First-principles data

crystal & symmetry & system & theory & remark & highest-frequency Γ mode without LO–TO splitting [cm-1] \\
\hline
W3MoS7Se & P3m1 & - & PBE+D3(BJ) & without LO-TO splitting & 464 \\
InGa$_3$TeSe$_3$ & #156 & [11$\bar{2}$0] axis strained uniaxially by +3% & PBE+D3(BJ) & without LO-TO splitting & 283 \\